According to r²SCAN on r²SCAN+rVV10 geometries, a surface Hf atom (bonded to 6 O, and to N of the adsorbate; 3.2 Å below the adsorbate-free surface's top heavy atom) beside intact adsorbed SiH3(NEt2) on OH-terminated amorphous HfO2 (6.7 OH nm⁻²) (adsorbate coverage of 0.84 per nm²) (remark: one small patch, and a learned potential made the glass) has an atoms-in-molecules (AIM) charge on Hf in the ground state of 2.62 e and a Bader charge on Hf in the core-hole state, including the charge of the hole of 2.75 e.